orthorhombic ordered Sn₀.₇₅Ge₀.₂₅O₂ in Cmmm, Vac_O[0] center (site 1 of 3), 24 atoms/cell
functional: DFT-PBE
average outward relaxation of the first-neighbor shell around the defect: -0.004 Å
largest host-atom relaxation distance: 0.393 Å